{"formula": "MoOBr3", "sg": "P2_1/c, No. 14", "xc": "r2SCAN+rVV10//rev-vdW-DF2", "remark": "not checked against measurements; open d shells are described poorly without a U", "heat of formation (from solid Mo and O₂ gas and Br₂ gas) [eV/atom]": -1.27}
{"formula": "gallium zinc oxide (amorphous, 2 Ga per 1 Zn)", "case": "Zn atom (neighbours O at 1.96, 1.99, 2.08 and 2.32 Å; nearest metal Ga at 2.78 Å; 1.64 Å from the defect) at an O vacancy (charge +1; the missing O was bonded to 2 Ga and 1 Zn; nearest metals Zn at 1.6 Å, Ga at 1.7 Å, Ga at 2.7 Å, Ga at 3.2 Å and Ga at 3.5 Å)", "xc": "r2SCAN", "remark": "not checked against measurements; a learned potential made the glass; the isotropic part lacks core polarization; this form is never the stable one in HSE06", "Fermi contact term a_iso for ⁶⁷Zn [MHz]": 127, "⁶⁷Zn hyperfine tensor eigenvalue closest to zero [MHz]": 118, "⁶⁷Zn hyperfine coupling Ayy (intermediate-magnitude principal value) [MHz]": 119, "largest-magnitude ⁶⁷Zn A-tensor principal component [MHz]": 143}